O vacancy near the amorphous HfO2/amorphous InGaZn4O7 interface, site in the amorphous InGaZn4O7 film, 0.6 Å off interface 1, bonds to 1 gallium, 1 hafnium and 1 zinc
functional: HSE06 hybrid DFT
remark: one site in one model; one charge is only metastable; the glass itself may hold the carrier; a nearby site is lower; a lower state of another sort isn't counted; includes a wider rearrangement of the stack; not converged with the cell's size; a lower structure may be missing; this method missed its lab check; includes rebonding
mass-weighted atomic displacement on charge capture or emission, ΔQ (+2/0): 31.7 amu^½ Å